Simulation summary

* InAl₃As₄ in P4̄3m, #215, Zr-for-In substitution, an ordered alloy: DD-RSH-CAM nearest-neighbor Zr-As distance (charge state +1) 2.58 Å, Zr displacement from the ideal lattice site, charge state +1 0.02 Å, nearest-neighbor Zr-As distance (charge state -1) 2.62 Å, Zr displacement from the ideal lattice site, charge state -1 0.02 Å